InAlGa2As4 [Cm]; HSE06 hybrid DFT; density: 4.976 g cm⁻³; average nearest-neighbor distance ⟨d_NN⟩: 2.475 Å; a: 13.57 Å; cell parameter along the b axis: 4.088 Å; unit-cell parameter c: 7.098 Å; cell angle beta (conventional cell): 99.96 degrees
CdB2TiO6 [R-3, No. 148]; r2SCAN meta-GGA; density: 4.570 g cm⁻³; average nearest-neighbor distance ⟨d_NN⟩: 1.529 Å; a: 4.791 Å; unit-cell parameter c: 15.24 Å; average nearest-neighbor distance at the 6-coordinate Ti site: 1.962 Å